r²SCAN predicts that Pt3Ag2 in P-3m1 (remark: without LO-TO splitting) has a highest phonon wavenumber at q = 0 (without LO–TO splitting) of 174 cm⁻¹.
SevenNet-0 (machine-learned potential) gives SrAg2Se2 in P-3m1 (remark: without LO-TO splitting) a highest phonon wavenumber at q = 0 (without LO–TO splitting) of 150 cm⁻¹.
HSE06 predicts that BaCaF4 in I41/amd (on the lattice of SrCaF4) (remark: without LO-TO splitting) has a highest phonon wavenumber at q = 0 (without LO–TO splitting) of 414 cm⁻¹.
SevenNet-0 (machine-learned potential) predicts that Mn7Ir in I4/mmm (remark: without LO-TO splitting) has a highest phonon wavenumber at q = 0 (without LO–TO splitting) of 346 cm⁻¹.